Computed values

compound  space group  system  theory  remark  isotropic ¹⁷⁷Hf hyperfine coupling a [MHz]  axial ¹⁷⁷Hf hyperfine coupling b (A∥ = a + 2b) [MHz]
monoclinic HfO₂  P2₁/c  (S_O + Zr_Hf) complex, charge -1, spin 1/2, on the O site with 3 Hf at a mean 2.08 Å, about C1 symmetry, nucleus: Hf with 7 O at 2.05 to 2.27 Å, 3.16 Å from the atom with the most spin  HSE  hardly checked against measurements for such a metal; the isotropic part lacks core polarization  -14.5  3.48